{"formula": "gas-phase electron-impact dissociative ionization e + TeO2F → TeO2⁺ + F + 2e", "xc": "CCSD(T)//ωB97X-D3(BJ)", "remark": "not checked against measurements; spin-contaminated", "thermodynamic energy threshold E_thr at 0 K [eV]": 13.25}
{"formula": "bare Cu(111)", "case": "reaction [I]* + Ru(EtCp)2 → EtCp* + [I]Ru(EtCp) (Ru(EtCp)2 = bis(ethylcyclopentadienyl)ruthenium) at a full inhibitor layer of iodoethane (bound by EtI → C2H5* + I*; 2.7 per nm²), 1.48 nm² cell, gas at 10 Pa", "xc": "transition-state theory on rev-vdW-DF2//r²SCAN+rVV10", "remark": "not checked against measurements; no saddle was found; the products lie above the transition state; with estimated vibrations", "lg(r_net / s⁻¹) per site, competing pathways excluded, T = 150 °C": -34.6, "lg(r_net / s⁻¹) per site, competing pathways excluded, T = 250 °C": -27.4, "lg(r_net / s⁻¹) per site, competing pathways excluded, T = 350 °C": -22.6}
{"formula": "SiHF_ads → SiF_ads + H_ads on silicon-terminated tetragonal WSi2(112)", "xc": "optB88-vdW//rev-vdW-DF2", "remark": "the same calculation in rev-vdW-DF2 missed its lab check; the surface itself rearranges; the barrier may be too low, as DFT didn't follow the whole path", "intrinsic activation energy of the surface step, from the adsorbed reactant [eV]": 0.68}
{"formula": "amorphous InGaZnO4", "case": "O atom (bonded to 1 Ga and 3 Zn; to 1 Ga and 2 Zn without the defect; 2.98 Å from the defect) at an O vacancy (charge 0; the missing O was bonded to 2 In and 1 Zn; nearest metals Zn at 1.7 Å, In at 1.8 Å, In at 2.2 Å, Zn at 2.7 Å and Zn at 3.1 Å)", "xc": "DFT-r2SCAN", "remark": "such values missed their lab check; a learned potential made the glass", "nuclear quadrupole coupling constant C_Q of ¹⁷O [MHz]": 3.41, "electric-field-gradient (EFG) asymmetry η": 0.56}
{"formula": "Wulff shape of non-polar orthorhombic (Pbcn) Hf0.5Zr0.5O2", "case": "with water at a chemical potential of -1.5 eV from a free molecule's energy at 0 K, built from the faces (001), (010), (011), (100), (101), (110), (111)", "xc": "r²SCAN+rVV10", "remark": "not checked against measurements", "area share of the (101) faces [%]": 0.0}
{"formula": "one Pt atom on free-standing monolayer h-BN with a six-atom hole (one ring) whose 6 rim atoms each carry one H", "xc": "RPBE on r²SCAN+rVV10 geometries", "remark": "the same calculation in r2SCAN+rVV10 missed its lab check; a lower state that displaces an atom of the sheet isn't counted", "E_b at the lowest-energy site, relative to the free atom (positive = bound) [eV]": 1.31, "relative energy of the deepest site (zero: adatom on pristine sheet) [eV]": -0.28}
{"formula": "wurtzite AlN with Mg on 16.7% of the cation sites and Ta on 8.33% of the cation sites", "case": "(0001) film at 0% biaxial strain, one quasi-random Al36Mg8Ta4N48 cell", "xc": "DFT-PBEsol", "remark": "not checked against measurements", "c-axis longitudinal acoustic velocity with piezoelectric stiffening [km/s]": 8.60}
{"formula": "monoclinic ZrO2(001) on amorphous SiO2", "case": "Zr atom (bonded to 7 O at 2.06 to 2.25 Å; 6.3 Å into the monoclinic ZrO2 from the interface) in a stack", "xc": "r²SCAN ΔSCF on HSE06 geometries", "remark": "atoms' shifts narrowly missed their lab check; one small model of the interface", "Zr 3d photoemission peak shift on the binding-energy scale, measured from the mean position inside the monoclinic-phase ZrO2 [eV]": -0.06}
{"formula": "bare (001) surface of C54-TiSi2", "case": "C atom (bonded to 3 H and In; one of 2 alike) of intact adsorbed InMe3, areal coverage of 0.64 per square nanometer", "xc": "PBEsol ΔSCF on r²SCAN+rVV10 geometries", "remark": "not checked against measurements; the thin slab distorts; the surface is metastable, as it has a lower form; at best metastable, as a reacted form is lower", "C 1s CLS (ref.: C bonded to 3 H and In in InMe3 gas, WF of adsorbate-free surface added) [eV]": -2.08}
{"formula": "bare Ru(0001)", "case": "reaction HfCp(NMe2)3 → C11H22HfN3* + H* (by C-H scission; HfCp(NMe2)3 = (cyclopentadienyl)tris(dimethylamido)hafnium) at a full inhibitor layer of 3-hexyne (bound by hexyne → C6H9* + ½ H2; 3.2 per nm²), less one molecule per cell,, 1.57 nm² cell, gas at 10 Pa", "xc": "transition-state theory on optB88-vdW//r²SCAN+rVV10", "remark": "not checked against measurements; with estimated vibrations", "Arrhenius parameter E_a for the rate constant from the adsorbed state at 250 °C [eV]": 1.01, "log10 k_fwd (k_fwd in s⁻¹, adsorbed reactant) at 250 °C": -1.4, "log10 of the reverse rate constant in s⁻¹ at 250 °C": 9.4, "log10 of the reaction probability per surface collision at 250 °C": -12.6}
{"formula": "gaseous YH3", "case": "name: yttrium trihydride", "xc": "r²SCAN-D4//ωB97X-D3(BJ)", "remark": "not checked against measurements", "ionization energy without geometry relaxation [eV]": 9.03, "adiabatic ionisation potential (AIP) for forming the rearranged cation [eV]": 7.27, "EA_vert [eV]": 0.80, "adiabatic electron affinity EA_ad [eV]": 0.97, "VDE of the anion [eV]": 1.05}
{"formula": "EI fragmentation Ga(OH)3 + e⁻ → [OH]⁺ + Ga(OH)2 + 2e⁻ (gas phase)", "xc": "PBE0-D3(BJ)//ωB97X-D3(BJ)", "remark": "not checked against measurements", "thermodynamic energy threshold E_thr at 0 K [eV]": 17.12}